{"compound": "Al4PAs2Sb", "space_group": "Cmmm, orthorhombic", "method": "PBE", "calculated band gap [eV]": 0.00}
{"compound": "(0001)-oriented hexagonal NbSi2 surface", "system": "8.8 Å thick film", "method": "r²SCAN", "calculated band gap [eV]": 0.00, "experimental value": "bulk NbSi2 (P6222): band gap 0 eV (a metal, no gap)"}
{"compound": "(111)-oriented bcc W surface", "system": "14.6 Å thick film", "method": "PBEsol", "calculated band gap [eV]": 0.00, "experimental value": "bulk W (Im-3m): band gap 0 eV (a metal, no gap)"}
{"compound": "(11-20)-oriented InAlSb2 surface", "space_group": "R3m, rhombohedral", "system": "4.5 Å thick film", "method": "HSE06@PBE", "calculated band gap [eV]": 1.75}